Simulation summary

Calculations on a Zn atom (bonded to 4 O; 2.89 Å from the defect) at interstitial H (charge -1; as a hydroxyl; nearest metals Ga at 2.2 Å, In at 2.6 Å, In at 2.6 Å, Zn at 2.9 Å and In at 3.4 Å) in amorphous InGaZnO4 (cooled at 270 K/ps) with HSE06 on r2SCAN geometries (remark: such values missed their lab check; a learned potential made the glass; it may ionize in a larger cell; metals trap two of the electrons, and in HSE06 such forms are almost never as stable as charge +1) yield a ⁶⁷Zn quadrupole coupling C_Q (eQV_zz/h) of -13.1 MHz.